Simulation summary

Within r2SCAN+rVV10 on rev-vdW-DF2 geometries, an ordered monolayer of the alkyne C10H18 (R-C≡CH → RCC* + ½ H2, R = octyl) on bare NiAl(110) (4.33 molecules per nm², 1 per cell) (remark: not checked against measurements) is found to have a reaction energy per molecule (from the uncoated surface and the gas, negative if favourable) of -2.11 eV and a work function of the uncoated surface of 4.90 eV. Within BEEF-vdW on rev-vdW-DF2 geometries, an ordered monolayer of the thiol C11H24S (R-SH → RS* + H*, R = undecyl, H* on a surface anion) on uncoated AlN(10-10) substrate (packing density 2.59 molecules/nm², 2 per supercell) (remark: not checked against measurements) is found to have a reaction energy per molecule (from the uncoated surface and the gas, negative if favourable) of -3.39 eV. An ordered monolayer of the carboxylic acid C7HF5O2 (R-COOH → RCOO* + ½ H2, R = pentafluorophenyl) on bare Pt(111) (4.28 molecules per nm², 2 per cell) was studied in r2SCAN+rVV10 on rev-vdW-DF2 geometries (remark: not checked against measurements), where its reaction energy per molecule (from the uncoated surface and the gas, negative if favourable) equals -1.03 eV and its work function of the uncoated surface equals 5.84 eV. Within BEEF-vdW on rev-vdW-DF2 geometries, an ordered monolayer of the phosphonic acid C7H9O3P (R-PO(OH)2 → RPO3H* + ½ H2, R = benzyl) on clean Rh(111) single-crystal surface (packing density 4.6 molecules/nm², 2 per supercell) (remark: not checked against measurements) is found to have a reaction energy per molecule (from the uncoated surface and the gas, negative if favourable) of -0.86 eV and a work function of the uncoated surface of 5.36 eV. An ordered monolayer of the thiol C11H24S (R-SH → RS* + H*, R = undecyl, H* on a surface anion) on pristine (110) surface of rutile SnO<sub>2</sub> (packing density 3.11 molecules/nm², 2 per supercell) was studied in BEEF-vdW on rev-vdW-DF2 geometries (remark: not checked against measurements; sensitive to the slab's thickness), where its reaction energy per molecule (from the uncoated surface and the gas, negative if favourable) equals -2.02 eV. Within BEEF-vdW on rev-vdW-DF2 geometries, an ordered monolayer of the thiol C6H6S (R-SH → RS* + ½ H2, R = phenyl) on clean Al(111) single-crystal surface (packing density 3.63 molecules/nm², 1 per supercell) (remark: not checked against measurements; a thicker slab binds a little more weakly) is found to have a reaction energy per molecule (from the uncoated surface and the gas, negative if favourable) of -1.17 eV. An ordered monolayer of the phosphonic acid C2H7O3P (R-PO(OH)2 → RPO3H* + ½ H2, R = ethyl) on bare Ni(111) (3.21 molecules per nm², 1 per cell) was studied in optB88-vdW on rev-vdW-DF2 geometries (remark: not checked against measurements), where its reaction energy per molecule (from the uncoated surface and the gas, negative if favourable) equals -1.74 eV. An ordered monolayer of the phosphonic acid C6H7O3P (R-PO(OH)2 → RPO3H* + ½ H2, R = phenyl) on clean Ir(111) single-crystal surface (packing density 4.49 molecules/nm², 2 per supercell) was studied in BEEF-vdW on rev-vdW-DF2 geometries (remark: not checked against measurements; a thicker slab probably binds a little more strongly), where its reaction energy per molecule (from the uncoated surface and the gas, negative if favourable) equals -0.93 eV. An ordered monolayer of the alcohol C10H5F17O (R-OH → RO* + H*, R = 1H,1H,2H,2H-perfluorodecyl, H* on a surface anion) on clean wz-ZnO(10-10) surface (packing density 1.99 molecules/nm², 1 per supercell) was studied in r2SCAN+rVV10 on rev-vdW-DF2 geometries (remark: not checked against measurements), where its reaction energy per molecule (from the uncoated surface and the gas, negative if favourable) equals -2.35 eV. Within BEEF-vdW on rev-vdW-DF2 geometries, an ordered monolayer of the alcohol C10H5F17O (R-OH → RO* + H*, R = 1H,1H,2H,2H-perfluorodecyl, H* on a surface anion) on TiO<sub>2</sub>(101) (anatase, clean surface) (packing density 3.45 molecules/nm², 2 per supercell) (remark: not checked against measurements; protons moved, so the layer isn't quite the equation's product) is found to have a reaction energy per molecule (from the uncoated surface and the gas, negative if favourable) of -1.64 eV. Within BEEF-vdW on rev-vdW-DF2 geometries, an ordered monolayer of the thiol C6H6S (R-SH → RS* + ½ H2, R = phenyl) on bare RuAl(110) (3.99 molecules per nm², 2 per cell) (remark: not checked against measurements; r2SCAN+rVV10's magnetism here may be an artefact; a ring has leant over, and binds through its carbons) is found to have a reaction energy per molecule (from the uncoated surface and the gas, negative if favourable) of -1.64 eV. Within rev-vdW-DF2, an ordered monolayer of the silanetriol C11H27NO3Si (O-H* + R-Si(OH)3 → O-Si(OH)2R* + H2O, R = 11-aminoundecyl) on 4H-SiC(0001), with one OH on each top Si atom (packing density 3.49 molecules/nm², 2 per supercell) (remark: not checked against measurements; on the hexagonally stacked one of this polytype's two terraces; the silanes aren't cross-linked) is found to have a reaction energy per molecule (from the uncoated surface and the gas, negative if favourable) of -1.33 eV and a reaction energy per area (from the uncoated surface and the gas, negative if favourable) of -4.6 eV/nm². An ordered monolayer of the carboxylic acid C7HF5O2 (R-COOH → RCOO* + ½ H2, R = pentafluorophenyl) on clean Au(111) single-crystal surface (packing density 3.92 molecules/nm², 2 per supercell) was studied in BEEF-vdW on rev-vdW-DF2 geometries (remark: not checked against measurements; without the herringbone reconstruction), where its reaction energy per molecule (from the uncoated surface and the gas, negative if favourable) equals 0.11 eV and its work function of the uncoated surface equals 5.39 eV.